Simulation summary

According to OFR2, Ga₂In₆Sb₅PAs₂ in Cm (remark: doubtful: it includes the strain energy of another functional's geometry) has an excess enthalpy over a mechanical mixture of Pm GaIn₃P₃As and Pm GaIn₃Sb₃As of 14.96 meV per atom.
According to DFT-HSE06, GaIn₃SbP₂As in Cm (remark: doubtful: it includes the strain energy of another functional's geometry) has an excess enthalpy over a mechanical mixture of Pm GaIn₃P₃As and Pm GaIn₃Sb₃As of 32.90 meV per atom.